Simulation summary

At the r2SCAN+rVV10 level, Ta(NtBu)(NEt2)3 adsorbed on bare MgO(100) (0.57 intact molecules per nm²) shows a deformation energy of the surface of 0.01 eV, a deformation energy of the adsorbate of 0.10 eV, an interaction energy of the deformed adsorbate and surface of -1.23 eV and a nonlocal dispersion term of the adsorption energy of -0.84 eV.

According to r2SCAN+rVV10, CO on a GaN(0001) slab with OH on three out of four top Ga atoms and H2O on the others (0.95 intact molecules per nm²) (remark: the slab has an unscreened polarization field; the surface is metastable, as it has a lower form; at best metastable, as a reacted form is lower in r2SCAN+rVV10) has a deformation energy of the surface of 0.02 eV, a deformation energy of the adsorbate of 0.00 eV, an interaction energy of the deformed adsorbate and surface of -0.22 eV, a nonlocal dispersion term of the adsorption energy of -0.10 eV, a zero-point energy change on adsorption of 0.03 eV and a highest harmonic wavenumber of the adsorbate of 2195 cm-1.

At the r2SCAN+rVV10 level, SiCl4 adsorbed on Si(111), with one Cl on each top Si atom (coverage 0.87 per nm², intact) shows a deformation energy of the surface of 0.00 eV, a deformation energy of the adsorbate of 0.00 eV, an interaction energy of the deformed adsorbate and surface of -0.30 eV, a nonlocal dispersion term of the adsorption energy of -0.23 eV, a zero-point energy change on adsorption of 0.01 eV and a highest harmonic wavenumber of the adsorbate of 615 cm-1.

According to r2SCAN+rVV10, PO(OMe)3 adsorbed on α-cristobalite SiO2(101) with 4.9 single silanols per nm² (0.61 intact molecules per nm²) has a deformation energy of the surface of 0.31 eV, a deformation energy of the adsorbate of 0.06 eV, an interaction energy of the deformed adsorbate and surface of -1.43 eV and a nonlocal dispersion term of the adsorption energy of -0.30 eV.

According to r2SCAN+rVV10, adsorbed SiH2Cl2 on bare Cu(111) (1.14 intact molecules per nm²) has a deformation energy of the surface of 0.05 eV, a deformation energy of the adsorbate of 1.50 eV, an interaction energy of the deformed adsorbate and surface of -2.32 eV, a nonlocal dispersion term of the adsorption energy of -0.41 eV, a zero-point energy change on adsorption of -0.06 eV and a highest harmonic wavenumber of the adsorbate of 1490 cm-1.

At the r2SCAN+rVV10 level, adsorbed SiF4 on bare Pt(111) (0.94 intact molecules per nm²) shows a deformation energy of the surface of 0.00 eV, a deformation energy of the adsorbate of 0.00 eV, an interaction energy of the deformed adsorbate and surface of -0.35 eV, a nonlocal dispersion term of the adsorption energy of -0.24 eV, a zero-point energy change on adsorption of 0.01 eV and a highest harmonic wavenumber of the adsorbate of 1021 cm-1.

According to r2SCAN+rVV10, SiF4 on an unsupported h-BN monolayer (0.74 intact molecules per nm²) has a deformation energy of the surface of 0.00 eV, a deformation energy of the adsorbate of 0.00 eV, an interaction energy of the deformed adsorbate and surface of -0.26 eV, a nonlocal dispersion term of the adsorption energy of -0.16 eV, a zero-point energy change on adsorption of 0.01 eV and a highest harmonic wavenumber of the adsorbate of 1021 cm-1.

According to r2SCAN+rVV10, AlCl3 adsorbed on bare AlN(10-10) (coverage 1.08 per nm², intact) (remark: at best metastable, as a reacted form is lower in r2SCAN+rVV10) has a deformation energy of the surface of 1.72 eV, a deformation energy of the adsorbate of 2.87 eV, an interaction energy of the deformed adsorbate and surface of -8.87 eV, a nonlocal dispersion term of the adsorption energy of -0.46 eV, a zero-point energy change on adsorption of 0.03 eV and a highest harmonic wavenumber of the adsorbate of 565 cm-1.